Simulation summary

crystal, symmetry, case, theory, remark, isotropic ¹¹⁵In hyperfine coupling a [MHz], axial ¹¹⁵In hyperfine coupling b (A∥ = a + 2b) [MHz]
bixbyite In2O3, Ia-3, "Al on In's site next to Mo on In's site, charge +1, spin 1, on the In site with 6 O at a mean 2.18 Å and the In site with 6 O at a mean 2.19 Å, about C1 symmetry, nucleus: In with 6 O at 2.12 to 2.26 Å, 3.3 Å from the atom with the most spin", DD-PBE0 on HSE06 geometries, the isotropic part lacks core polarization, 115, 1.78